Calculated properties

## ordered Hf0.5Zr0.5Ga in Cc, Si_Ga defect (next to 2 Ga, 3 Hf and 4 Zr), on 1 of 16 sublattice sites
PET-OMat-S (machine-learned potential) results
substitution energy: -0.75 eV